When orthorhombic CoSbTe in Pmn21 is calculated with r2SCAN+rVV10, the centre of the filled Co d states is -2.14 eV.